Computed values

Compound, Space group, System, Functional, Result
Ba₂Mg₆Sn₃, P-62m, -, DFT (PBEsol), density of states within about 0.4 eV of the Fermi level 0.391 states/eV per atom; shear modulus (Hill average) 25.65 GPa; Young's modulus (Hill average) 62.33 GPa; elastic constant C11 70.06 GPa; elastic constant C12 24.26 GPa; elastic constant C13 15.58 GPa
La3Au2Ag3, P31m, "Pd substituting for Au, 1 in 6", r2SCAN meta-GGA, density of states within about 0.4 eV of the Fermi level 0.718 states/eV per atom
Fe₁₅Si, Pm-3m, "neutral Si_Fe defect (site 1 of 4), cell size N_atoms = 32", DFT-LDA, density of states within about 0.4 eV of the Fermi level 1.075 states/eV per atom; spin polarisation near the Fermi level 9.44 %; net spin moment of the cell 58.66 μB; largest spin moment on one atom 2.294 μB
RuCoCu₂Al₆, P3m1, "neutral Al_Ru defect, cell size N_atoms = 40", r2SCAN+SOC, density of states within about 0.4 eV of the Fermi level 0.262 states/eV per atom